{"compound": "AuCu4", "space_group": "I4/m, #87", "system": "(110) surface, 12.4 Å thin film", "method": "r2SCAN+SOC", "N(E) within ~0.2 eV of E_F [states/eV per atom]": 0.334}
{"compound": "MgRuGa", "space_group": "I4mm, #107", "method": "LDA", "N(E) within ~0.2 eV of E_F [states/eV per atom]": 0.517, "mean Fermi speed [10⁵ m/s]": 3.874}
{"compound": "TiMo2Al2", "system": "(100)-cut slab, slab thickness of about 10 Å, surface indexed in the ordered cell", "method": "PBEsol", "N(E) within ~0.2 eV of E_F [states/eV per atom]": 0.728}
{"compound": "ScZrN2", "space_group": "R-3m, #166", "method": "WC", "N(E) within ~0.2 eV of E_F [states/eV per atom]": 0.246, "mean Fermi speed [10⁵ m/s]": 8.080}